Within r2SCAN meta-GGA, Cs₂Rb₃ReO₆ (space group C2/m, No. 12) is found to have an electrons per atom (filled shells, Cs 5p) of 5.9, a band centre from the valence band top (filled shells, Cs 5p) of -7.92 eV, an electrons per atom (filled shells, Rb 4p) of 6.0, a band centre from the valence band top (filled shells, Rb 4p) of -10.10 eV, an electrons per atom (filled shells, Re 5d) of 3.9 and a band centre from the valence band top (filled shells, Re 5d) of -4.13 eV.
ordered Sr₀.₅Ca₀.₅Cu₅ (space group Pmmm, No. 47) was studied in r2SCAN meta-GGA, where its electrons per atom (filled shells, Cu 3d) equals 9.8 and its band centre from the Fermi level (filled shells, Cu 3d) equals -3.12 eV.